First-principles data

Within r2SCAN meta-GGA, monoclinic P21/c ZrO₂ with uncompensated V_O on 1.56% of the O sites (in-plane lattice fixed to that of the (001)-oriented polar phase under +2% biaxial strain, own lowest-energy orientation, Zr₃₂O₆₃ supercell) (remark: not checked against measurements) is found to have an energy relative to the polar Pca21 film of -75.0 meV per formula unit.
Within LDA on rescaled PBEsol geometries, the B step (close-packed, with a triangular microfacet) on the (111) surface of Ni (Fm-3m) (unreconstructed, one layer high, from the vicinal (221) surface with terraces 7.1 Å wide) (remark: such dipoles came out smaller than the few measured ones) is found to have a step dipole moment per period (positive if it lowers the work function) of 0.156 D.
Within r2SCAN+rVV10 on rev-vdW-DF2 geometries, an ordered monolayer of the sulfonic acid C18H38O3S (R-SO3H → RSO3* + ½ H2, R = octadecyl) on bare TiN(100) (remark: not checked against measurements; a small difference, which magnifies errors) is found to have a reaction energy per added molecule (on going from 3.20 to 3.74 per nm², negative if favourable) of -4.2 eV and a reaction energy per added molecule (on going from 3.74 to 4.48 per nm², negative if favourable) of -4.9 eV.
Within HSE06 hybrid DFT, an oxygen vacancy close to the interface between amorphous SiO₂ and (2̄01) β-Ga₂O₃ (site 0.9 Å inside β-Ga₂O₃, measured from interface 2, coordinated by 3 Ga) (remark: one site in one model) is found to have a net spin moment (charge state 0) of 0.00 μB and a shortest distance across the vacancy, Ga-Ga (charge state 0) of 2.61 Å.
Within HSE06 on r2SCAN+rVV10 geometries, wurtzite AlN with Zr on 6.25% of the cation sites and compensating vacancies on 2.08% of the cation sites ((0001) film at -3% biaxial strain, one quasi-random Al44Zr3N48 cell, lowest unconstrained path found for polarization reversal in 48 formula units) (remark: not checked against measurements) is found to have a switching barrier of 67.5 meV per formula unit.
Within rev-vdW-DF2, the band of the umbrella of CH3 bonded to C (6 modes per cell) at the reacting site after the step O-H* + Hf(OiPr)4 → O-Hf(OiPr)3* + iPrOH on (101)-oriented alpha-cristobalite SiO₂ with 4.9 Q3 Si-OH surface sites per nm² (slab model with a cell area of 1.6 nm²) (remark: not checked against measurements; the product may have lower forms) is found to have an infrared intensity (per cell, field normal to the surface) of 19 km/mol.
Within r2SCAN meta-GGA, Al on Ru's site in RuSi (Pm-3m) (rich limits set by the pure elements or spontaneous vacancies, ignoring other compounds) (remark: not checked against measurements; may not be converged with the cell's size) is found to have a solution energy (Ru-rich, Al from bulk Al) of 2.10 eV and a solution energy (Si-rich, Al from bulk Al) of 1.83 eV.
Within HSE06 on r2SCAN geometries, a Ga atom (bonded to 5 O; to 6 O without the defect; 2.64 Å from the defect) at interstitial H (charge +1; as a hydroxyl; nearest metals Ga at 2.3 Å, Ga at 2.6 Å, Ga at 2.7 Å, Ga at 2.7 Å and Ga at 2.9 Å) in Ga₂O₃ with an amorphous structure (remark: such values missed their lab check; a learned potential made the glass) is found to have a quadrupole coupling C_Q of ⁷¹Ga of -19.7 MHz.